DFT results

- electron-induced heterolytic cleavage Al(CF<sub>3</sub>)Cl<sub>2</sub> → Al(CF<sub>3</sub>)Cl⁺ + Cl⁻ with isomerization of the cation in the gas phase: PBE0-D3(BJ)//ωB97X-D3(BJ) (remark: not checked against measurements) 0 K thermochemical limit for the reaction 8.01 eV
- Al replacing N in the TiN(001)/m-ZrO<sub>2</sub>(010)/TiN(001) stack with 5.5 additional O per square nanometre, 2.0 Å from the electrode's outer plane at interface 1, at a site bonded to 5 Ti, 9.2×10¹³ per cm²: HSE06 (remark: one site in one model; the defect moves or rebonds away from this site; includes another atom's leaving its site; only its sign was checked against measurements) electron barrier shift (positive for an increase in effective work function) -0.41 eV
- TiN(100) (clean surface), HfCl4 adsorbed on a full inhibitor layer of pyridine (bound by pyridine → C5H4N* + ½ H2; 4.5 per nm²), less one molecule per cell,, 1.78 nm² cell, gas at 10 Pa: transition-state theory on rev-vdW-DF2//r2SCAN+rVV10 (remark: not checked against measurements; with estimated vibrations) log10 of the fractional coverage of physisorbed or chemisorbed intact molecules in equilibrium with the gas at 250 °C, not counting reactions -7.4
- amorphous In-Ga-Zn oxide (In:Ga:Zn = 1:2:1), O atom (bonded to 2 In and 1 Zn; 3.26 Å from the defect) at an O vacancy (charge 0; the missing O was bonded to 3 Ga; nearest metals Ga at 1.6 Å, Ga at 1.6 Å, Ga at 2.4 Å, Ga at 3.2 Å and Zn at 3.4 Å): r2SCAN (remark: not checked against measurements; a learned potential made the glass; with the core hole its sign may differ) initial-state O 1s core-level shift (CLS) from the mean O binding energy in the defect-free film -0.71 eV, initial-state ΔBE(O 1s) vs. the same atom without the defect -0.02 eV
- wurtzite Al0.67Sc0.33N with P on 8.33% of the anion sites, stress-free, one quasi-random Al32Sc16P4N44 cell, uniform polarization reversal through the layered hexagonal structure: LDA (remark: not checked against measurements) transition-state energy for polarization switching, relative to the initial polar state 140.3 meV per formula unit, energy of the switched state relative to the initial state, with the dopant sites unchanged 8.6 meV per formula unit, ½ΔP on switching, c-axis component 105.0 μC cm⁻²
- β-trisilicon tetranitride, Bi<sub>Si</sub>, net spin 1 μB at charge 0 and 0 μB at charge -1, in a metastable form at charge 0: HSE06 (remark: it has rearranged away from the named sites; one charge is never the lowest (negative U); such values missed their lab check) emission bandwidth at 0 K for electron capture by a center of charge 0 0.66 eV, emission bandwidth at 0 K for hole capture by a center of charge -1 0.61 eV
- one Cu interstitial in carbon-doped oxide (SiCOH) with a methyl-to-Si ratio of 1/3, charge 0, mean over cells: r2SCAN (remark: not checked against measurements; the glass is a bond-switching model) activation barrier for moving 10 Å from the ground-state site 0.52 eV
- aqueous-phase oxidation of SiF<sub>3</sub>-GeH<sub>3</sub> (a model cluster for SiGe) with H<sub>2</sub>O<sub>2</sub> at the Si-Ge bond, 3 further explicit waters, etchant at 1 mol/L, multistep oxidation: ωB97M-V/SMD//B3LYP-D4 (remark: this method missed its lab check) ΔG(separated reactants → reactant complex) at 25 °C 27.4 kJ mol⁻¹, relative Gibbs energy of TS1 (Si-O bond forming and H transfer, 25 °C, separated reactants taken as zero) 37.3 kJ mol⁻¹, Gibbs free energy change for forming the intermediate adduct from the separated reactants at 25 °C 33.2 kJ mol⁻¹, G(TS2) − G(separated reactants) at 25 °C (TS2: Ge–O formation, Si–Ge and O–O cleavage, H transfer) 62.1 kJ mol⁻¹, Gibbs free energy change from the separated reactants to the product complex at 25 °C -449.3 kJ mol⁻¹
- oxygen vacancy (V_O) in a-Ga<sub>2</sub>O<sub>3</sub>, 180-atom sample no. 5: HISS + transition-state theory with r2SCAN prefactors (remark: a learned potential made the glass; not checked against measurements) base-10 logarithm of the defect diffusivity in cm²/s at 100 °C in the +2 charge state -34.0, base-10 logarithm of the defect diffusivity in cm²/s at 200 °C in the +2 charge state -26.9, base-10 logarithm of the defect diffusivity in cm²/s at 300 °C in the +2 charge state -22.3, base-10 logarithm of the defect diffusivity in cm²/s at 400 °C in the +2 charge state -19.0
- gas-phase dissociative ionization e⁻ + ZnHPh → ZnH⁺ + Ph + 2 e⁻: ωB97M-V//ωB97X-D3(BJ) (remark: not checked against measurements) 0 K thermochemical limit for the reaction 11.35 eV
- solid Zn(tmeda)(C3H9SSi)2 (C3H9SSi has SMILES C[Si](C)(C)[S-]), molecular crystal, space group C2/c, 6 formula units per primitive cell, an ordered model of a disordered crystal: PBE0-D4//rev-vdW-DF2 (remark: the same calculation in rev-vdW-DF2 missed its lab check on differences between like compounds) static energy of sublimation ΔE<sub>sub</sub>, phonons and molecular vibrations excluded 124.3 kJ mol⁻¹, estimated sublimation enthalpy ΔH<sub>sub</sub> at 298 K (static ΔE<sub>sub</sub> − 2RT) 119.3 kJ mol⁻¹, D4 London dispersion contribution to the sublimation energy (no vibrations) 122.6 kJ mol⁻¹
- scission of surface-bound CC(O)CHCO into surface-bound OCCHCO and a carbon adatom on Ru(10-11): harmonic transition-state theory on r2SCAN+rVV10//rev-vdW-DF2 (remark: the same calculation in rev-vdW-DF2 missed its lab check on barriers) lg(k<sub>fwd</sub>/s⁻¹) at 200 °C 3.8, lg(k<sub>fwd</sub>/s⁻¹) at 300 °C 5.6, lg(k<sub>fwd</sub>/s⁻¹) at 400 °C 6.9, base-10 logarithm of the per-site reverse rate constant in s⁻¹ at 300 °C and unit coverages -3.0
- Si0.5Ge0.5(100)-(2×1), with one H on each dimer atom, after replacing 1.6 H per nm² by Cl, reaction H(surface) + 1/2 Cl2(g) → Cl(surface) + 1/2 H2(g), 1.23 nm² cell: HSE06//r2SCAN+rVV10 (remark: r2SCAN+rVV10 missed its lab check on metals; one random arrangement of the alloy) mean differential reaction energy over the range from zero to this coverage -1.65 eV
- amorphous 3:1:1 indium-gallium-zinc oxide, O atom (neighbours Zn at 1.89 Å (which has 3 O), Zn at 1.97 Å (4 O), Zn at 2.04 Å (4 O), Zn at 2.12 Å (4 O); 3.14 Å from the defect) at an O vacancy (charge +2; the missing O was bonded to 1 In and 3 Zn; nearest metals Zn at 2.2 Å, Zn at 2.6 Å, In at 2.7 Å, Zn at 2.7 Å and Zn at 3.3 Å): LAK with a full core hole on r2SCAN geometries (remark: such values missed their lab check; a learned potential made the glass) chemical shift of the O K absorption edge onset vs. the same atom with the defect absent -0.26 eV, shift of the intensity-weighted mean energy of the O K-edge absorption vs. the same atom with the defect absent 0.10 eV
- pair of neutral Ne and W atoms in vacuum, lowest electronic state found, head-on collision, by centre-of-mass energy: scalar-relativistic ωB97M-V (remark: not checked against measurements; lacks spin-orbit coupling, which matters here) apsis of the collision at 1 eV 2.049 Å, apsis of the collision at 3 eV 1.734 Å, apsis of the collision at 10 eV 1.466 Å, apsis of the collision at 30 eV 1.223 Å, apsis of the collision at 100 eV 0.942 Å, apsis of the collision at 300 eV 0.718 Å
- tetragonal P42/nmc Hf<sub>0.5</sub>Zr<sub>0.5</sub>O<sub>2</sub> with Dy substituting 6.25% of the cation sites and charge-compensating vacancies on 1.56% of the O sites, stress-free, one quasi-random Hf15Zr15Dy2O63 cell: HSE06 on r2SCAN+rVV10 geometries (remark: the same calculation in r2SCAN+rVV10 missed its lab check) total energy relative to the ferroelectric orthorhombic phase (Pca21) 22.2 meV per formula unit